DFT results

Compound & Symmetry & Theory & Width of hyperbolic range [eV] & Mean interband ε2 from 800 to 2500 nm \\
\hline
ErZnAl intermetallic & #194 & DFT-r2SCAN & 0.00 & 20 \\
Ba$_{2}$Zr$_{6}$O$_{13}$ (barium zirconium oxide) & #12 & DFT-r2SCAN & 1.23 & 1.8 \\
ZrCuZn intermetallic & #189 & DFT-r2SCAN & 0.00 & 30 \\
Sr$_{2}$Pd$_{2}$Ag intermetallic & #71 & DFT-r2SCAN & 0.00 & 20 \\
IrPd$_{2}$Al$_{8}$ intermetallic & #12 & DFT-r2SCAN & 0.00 & 34 \\
Mg$_{6}$ZnGa$_{2}$ intermetallic & #71 & DFT-r2SCAN & 0.00 & 28 \\
Zn$_{2}$InGa intermetallic & #63 & DFT-r2SCAN & 0.00 & 73 \\
SrMg$_{5}$Zn$_{2}$ intermetallic & #71 & DFT-r2SCAN & 0.00 & 35 \\